Computed values

Q: What does PET-OMat-S (machine-learned potential) give for Zr₅C₂N₃ [P6̄m2]?
A: The enthalpy of formation is -0.92 eV atom⁻¹.

Task: estimate the PET-OMat-S+D3(BJ) (machine-learned potential) result for ZrTe₂S₆ [C2/m].
Answer: enthalpy of formation -0.58 eV atom⁻¹

Q: What does OFR2 give for TaRh₂Al [P4/mmm]?
A: The enthalpy of formation is -0.80 eV atom⁻¹.

Q: What does DFT (r2SCAN) give for BeZn₄Se₃Te₂ [Imm2]?
A: The enthalpy of formation is -0.69 eV atom⁻¹.

Q: What does vdW-DF-cx give for Ti3MoAl2 [P-3m1]?
A: The enthalpy of formation is -0.37 eV atom⁻¹.

Task: estimate the rev-vdW-DF2 result for IrGa₂ [P6̄2m].
Answer: enthalpy of formation -0.34 eV atom⁻¹

Task: estimate the DFT (r2SCAN) result for Nb₃V₃AlSn [R3].
Answer: enthalpy of formation -0.14 eV atom⁻¹

Q: What does optB88-vdW give for VTaC₂ [P4mm] (remark: doubtful: it includes the strain energy of another functional's geometry)?
A: The enthalpy of formation is -0.63 eV atom⁻¹.